Calculated properties

DFT-r2SCAN gives a (111)-oriented Co₃Ga surface [Fm-3m] (outermost layer a half-occupied layer of Co, subsurface Co and Co) a work function φ of 4.8 eV.
r2SCAN+U gives a (100)-oriented Sr₃Ti₂VO₉ surface [C2/m] (outermost layer a half-occupied layer of O, subsurface SrTi) a mean tensile surface stress (τ_11 + τ_22)/2 of 0.3 N/m.